Task: estimate the one-shot HSE06 on r²SCAN+rVV10 orbitals and geometries result for an isolated slab with 6 metal-atom layers built from bulk ferroelectric Pca21 ZrO2 in the (010) orientation (polar axis along c, 1 HF adsorbed on each surface per 27 Å² cell) (remark: not checked against measurements; sensitive to the arrangement of H; the k-mesh can miss a band edge).
Answer: two-surface average ionization energy (IE) 8.95 eV, mean of the top- and bottom-surface EAs 3.29 eV and calculated Eg (counting any surface states) 5.7 eV

Task: estimate the r²SCAN+rVV10//rev-vdW-DF2 result for Mo(NH)F_ads → MoF_ads + NH_ads on Mo2N(001) (β phase, Mo/N surface termination) (remark: the same calculation in rev-vdW-DF2 missed its lab check; the barrier may be far too high, as the path may not begin at the reactant's lowest pose).
Answer: reaction barrier measured from the adsorbed reactant 1.33 eV

Task: estimate the r²SCAN result for monoclinic (P21/c) HfO2 with Si on 6.25% of the cation sites (clamped to the polar phase's (001) plane at +2% biaxial strain, in its own lowest orientation, one quasi-random Hf30Si2O64 cell) (remark: not checked against measurements).
Answer: ⟨ε^S⟩, static relative permittivity 17.6, static permittivity normal to the film at fixed strain, with its long axis in the film's plane and its twofold axis in the film's plane 19.7, average high-frequency dielectric constant ε∞ 4.45, lowest eigenvalue of the clamped static dielectric tensor 15.0, intermediate principal static dielectric constant at constant strain 17.8 and largest principal static dielectric constant at fixed strain 20.0

Q: What does HSE06+rVV10 on r²SCAN+rVV10 geometries give for Ti adatom on free-standing 1L 1H-WSe2 with one top-face Se atom exchanged for O (remark: not checked against measurements; a trap on the path costs more to leave; from below, a trap on the path costs more to leave; assumes that the spin changes freely)?
A: The energy barrier for penetration through the sheet from above, measured from the landing site is 2.20 eV and the Eb(bottom→top) through the sheet, referenced to the landing site is 0.83 eV.

Task: estimate the optB88-vdW//rev-vdW-DF2 result for TiF adsorbed on N/Ti-terminated TiN(100) (remark: the same calculation in rev-vdW-DF2 missed its lab check).
Answer: reaction energy of formation from solid titanium, gaseous HF and gaseous H2 -0.73 eV

Q: What does r²SCAN+rVV10 give for a freestanding nanosheet of polar Pmn2_1-phase HfO2 with (110) faces and 5 cation layers (1 adsorbed HF per face per 47 Å² surface unit cell, indices based on a 3.4 × 5.1 × 3.8 Å unit cell) (remark: not checked against measurements)?
A: The average Bader charge per cation in cation layer 1 from each surface, both sides averaged is 2.66 e, the average Bader charge per cation in cation layer 2 from each surface, both sides averaged is 2.67 e and the average Bader charge per cation in cation layer 3 from each surface, both sides averaged is 2.66 e.

Q: What does HSE give for a Si dangling bond (backed by two O and one Si) with added Cl near the interface of SiO2 on Si(110) (1.4 Å deep in a-SiO2, measured from interface 1) (remark: one site in one model; shallow levels aren't counted; a lower structure may be missing)?
A: The single stable charge state over the full range of EF in the Si gap is 0.00 e.

Task: estimate the detailed balance with unit sticking on optB88-vdW//rev-vdW-DF2 result for N2 adsorbed on the N-terminated (10-11) surface of ε-TaN (remark: the same calculation in rev-vdW-DF2 missed its lab check on binding energies).
Answer: base-10 logarithm of the desorption rate constant in s⁻¹ at 200 °C -1.9, base-10 logarithm of the desorption rate constant in s⁻¹ at 300 °C 1.3 and base-10 logarithm of the desorption rate constant in s⁻¹ at 400 °C 3.6